Computed values

When the Si-O bond-breaking step in wet etching of SiO<sub>2</sub> (modeled by the Si(OH)<sub>3</sub>-OSi(OH)<sub>2</sub>F cluster) by liquid water (associative reaction in pure water with 3 more waters included explicitly) is calculated with ωB97M-V/SMD//B3LYP-D4 (remark: this method missed its lab check), the Gibbs free energy of activation ΔG‡ at 25 °C for the greatest climb from the reactants or any previously reached minimum is 76.0 kJ/mol and the base-10 logarithm of the per-bond Eyring rate (s⁻¹) in neat water at 25 °C is -0.5.

We ran r²SCAN with semicore states on a Ga atom (bonded to 4 O at 1.82 to 1.91 Å) in amorphous In-Ga-O with In:Ga = 1:5 (defect-free, melt-quenched sample 5) (remark: such values missed their lab check; a learned potential made the glass) and found that its ⁷¹Ga quadrupolar coupling constant C_Q is 17.7 MHz.

When a free-standing (110) nanofilm (thickness 0.44 nm) of Al<sub>3</sub>Ru<sub>2</sub> (I4/mmm, No. 139) (number of atomic layers N = 2) is calculated with r²SCAN (remark: this method missed its lab check on elements' work functions; magnetic here, unlike the bulk, perhaps spuriously), the WF is 4.67 eV.

When isolated Au(ads) on biaxially strained Ru(0001) (ε = −3%, compressive) is calculated with transition-state theory on PBEsol with r²SCAN+rVV10's prefactor (remark: not checked against measurements; only a scale, as the barrier is under 3 kT), the adatom hop rate per path along the easy diffusion direction at 250 °C is 1.1e+11 s⁻¹ and the adatom hop rate per path along the easy diffusion direction at 400 °C is 1.7e+11 s⁻¹.

When Zr(NEtMe)4 adsorbed on a free monolayer of h-BN (coverage 0.74 per nm², intact) is calculated with r²SCAN+rVV10, the sum of the net atomic Bader charges over the adsorbate is 0.00 e and the adsorption-induced vacuum level shift is -0.02 eV.

When an unsupported (010) nanosheet comprising 6 cationic layers of m-ZrO<sub>2</sub> (P21/c) (1 × (2 N replacing 3 O) per surface in a 27 Å² cell) is calculated with r²SCAN+rVV10 (remark: not checked against measurements), the avg. bond length of surface O (CN = 4) is 2.21 Å and the average Bader charge on surface O atoms bonded to 4 cations is -1.39 e.

We ran r²SCAN on r²SCAN+rVV10 geometries on intact adsorbed Hf(NMe2)4 on β-Si<sub>3</sub>N<sub>4</sub> (10-10) with surface densities of 4.5 nm⁻² for NH<sub>2</sub> and 4.5 nm⁻² for NH (adsorption density 0.76 nm⁻²) and found that its vacuum-level shift upon adsorption (vs. the adsorbate-free surface) is 1.02 eV.

We ran HSE06 on the O-site Cl dopant in a-InGaZnO<sub>4</sub> (oxygen site, original nearest neighbors: Ga 1.86 Å, Zn 1.97 Å, In 2.21 Å) (remark: a learned potential made the glass; not checked against measurements; one site in one model; includes a lasting rearrangement of the glass) and found that its Fermi level, counted upwards from the conduction band minimum, at which the ion takes two electrons and parts into a neutral O vacancy and a distant ion (charge +1) is 0.43 eV.